Simulation summary

Compound  Symmetry  Case  Theory  Remark  Change in volume per atom [%]
manganese aluminum  Pm-3m  Pt-on-Mn substitution (Pt(Mn)), doped with 25% platinum  r2SCAN  doubtful: the k-mesh, or the interpolation on it, may be too coarse  1.629
intermetallic ScZrNi4Al2  P-6m2  Ga-on-Al substitution (Ga(Al)), doped with 12.5% gallium  r2SCAN  -  -0.073